Compound  Symmetry  Case  Method  Remark  Result  experiment
nickeline (NiAs)  P63/mmc  (10-10) surface, 12.5 Å film  MACE-MPA-0 (machine-learned potential)  -  E_surf 0.79 J/m²  -
CdZnSeTe  P3m1  -  HSE06@PBE  -  computed min. direct gap 1.571 eV  -
Sc₂InN₃  No. 38  Pb-for-In substitution (site 1 of 2), site fraction 1/4  MACE-MPA-0 (machine-learned potential)  -  energy of substitution 1.97 eV  -
Al₂CuIr (1 1 0)  No. 67  8.7-Å-thick slab  r2SCAN  -  average DOS within approximately ±0.2 eV of the Fermi level 0.356 states/eV per atom  -
Sn₂HfSiO₈  No. 5  -  vdW-DF  -  excess enthalpy over a mechanical mixture of C2 HfSi₃O₈ and C2 HfSn₃O₈ 11.94 meV atom⁻¹  -
ReMoWNbS₈  No. 25  -  SCAN  doubtful: it includes the strain energy of another functional's geometry  formation enthalpy -0.86 eV/atom  -
Bi₂Sb₂S₃Se₃  No. 8  -  PET-OMAD-S+D3(BJ) (machine-learned potential)  -  bulk elastic modulus 43 GPa  -
Ni₂LaGe₂  No. 139  -  PBEsol  -  average DOS within approximately ±0.4 eV of the Fermi level 0.752 states/eV per atom  -
SnTiCd₂O₆  No. 146  -  PBEsol  -  hole effective mass (harmonic mean over directions) 1.251 mₑ; excess enthalpy over a mechanical mixture of R-3 CdSnO₃ and R-3 CdTiO₃ 26.93 meV atom⁻¹  -
alpha-strontium disilicide  -  Ge-for-Si substitution, site fraction 1/16  PBE+D3  doubtful: it includes the strain energy of another functional's geometry  energy of substitution -0.12 eV  -
Ba3Sr  Fm-3m  (110) surface, 10.3 Å film  PBEsol  -  average DOS within approximately ±0.2 eV of the Fermi level 1.344 states/eV per atom  -
GaAlO3  R3c  (11-20) surface, 9.8 Å film  HSE06@PBE  -  ionization potential 8.40 eV  -
ScBi2AlO6  R3  -  HSE06  -  computed max. energy gap near E_F 4.109 eV; computed energy gap between occupied and unoccupied states 4.109 eV  -
CuLiClBr (11-20)  No. 156  5.8-Å-thick slab  PBEsol  -  conduction band minimum below the vacuum level 2.84 eV  -
low quartz (silicon dioxide)  -  (0001) slab, 9.1-Å-thick slab  PBE+D3(BJ)  doubtful: it includes the strain energy of another functional's geometry  E_surf 2.37 J/m²  SiO2 (quartz, P3121): mean surface energy 0.78 J/m² (powder)
CsCl-type ruthenium monosilicide (1 1 0)  No. 221  12.5-Å-thick slab  PBE  -  mean distance to the closest neighbouring atom 2.496 Å; film thickness t from the outermost nuclear positions 10.46 Å; shortest interatomic distance 2.441 Å  -
Ag₂Li  No. 164  -  PBE+D3  -  average DOS within approximately ±0.2 eV of the Fermi level 0.274 states/eV per atom; mean carrier speed at the Fermi energy 11.13 10⁵ m/s  -
rubidium hexaiodoplatinate (1 1 1)  No. 225  6.4-Å-thick slab  LDA  -  ionization potential 5.56 eV  -
elemental mercury  No. 191  neutral vacancy (14-fold site), 27-atom supercell  PBE  -  average DOS within approximately ±0.4 eV of the Fermi level 0.177 states/eV per atom  -
ordered In₀.₈Ga₀.₂P (1 0 0)  No. 44  4.1-Å-thick slab  r2SCAN  -  computed energy band gap 2.01 eV  bulk In0.8Ga0.2P (alloy, F-43m): band gap 1.54 eV (single crystal, 300 K, direct, absorption)
Au  Fm-3m  (111) surface, 11.8 Å film  revPBE+D3(BJ)  -  average DOS within approximately ±0.2 eV of the Fermi level 0.299 states/eV per atom  -
wurtzite silicon carbide (10-10)  -  5.3 Å layer with hydrogen surface passivation  PBEsol  -  computed energy band gap 3.26 eV  bulk SiC (2H, P63mc): band gap 3.2 eV
Ta3Nb3As2P4  Cm  -  rev-vdW-DF2  -  average DOS within approximately ±0.4 eV of the Fermi level 0.247 states/eV per atom  -
Ga₂CuAgSe₄  No. 82  neutral O at an interstitial site, 32-atom simulation cell, with respect to the elemental phases  PBEsol  -  defect formation enthalpy ΔH_f -0.46 eV  -
calcium cyanamide (11-20)  No. 166  5.6-Å-thick slab  LDA  -  ionization potential 4.20 eV  -
ZnLi₇Si₄  No. 166  well-separated dopants  SevenNet-l3i5 (machine-learned potential)  -  pair interaction energy (negative = attractive) 0.039 eV  -
Al4SbAs3  P-43m  -  r2SCAN  -  computed energy band gap 1.08 eV  -
AlCl3  C2/m  sheet, 1 layer  PBE+D3(BJ)  -  cleavage energy 0.18 J/m²  -
ordered Mg₀.₂Zn₀.₈Te (11-20)  No. 160  4.4-Å-thick slab  PBE  -  E_surf 0.19 J/m²  -
IrCo2Ni  P21/m  (100) surface, 10.3 Å film  PBE  -  E_vac − E_F 4.67 eV  -
TiZrHfN₃ (0 1 0)  No. 44  6.7-Å-thick slab  PBE  -  E_surf 1.35 J/m²  -
VZr₃N₄  No. 65  -  PBEsol  -  magnetic moment 0.12 Bohr magnetons per atom  -